Calculated properties

## Be4Ni3Mn (space group P4/mmm)
r²SCAN+rVV10 results
largest atomic moment: 2.92 μB
magnetisation: 0.00 T
size of the spin polarisation at Fermi level: 0.0 %
lead of parallel spins over the best other order: -11 meV per magnetic atom

## Bi2Pb2Te5 (space group P-3m1)
r²SCAN+rVV10 results
formation energy: -0.4 eV/atom
experimental value: formation enthalpy = -225 kJ/mol